According to DFT (r2SCAN), an H atom (of a hydroxyl; nearest O at 0.972 and 2.20 Å; its O has Zn at 1.95 Å (which has 4 O), Zn at 2.11 Å (5 O), In at 2.35 Å (5 O)) at interstitial H (charge -1; as a hydroxyl; nearest metals Zn at 2.4 Å, Zn at 2.5 Å, In at 2.7 Å, In at 2.8 Å and Ga at 3.2 Å) in a-InGaZnO4 model prepared by cooling at 270 K/ps (remark: such values missed their lab check, which had only other elements; a learned potential made the glass; metals trap two of the electrons, and in HSE06 such forms are almost never as stable as charge +1) has a nuclear quadrupole coupling constant C_Q of ²H of 0.280 MHz and a quadrupolar asymmetry of 0.01.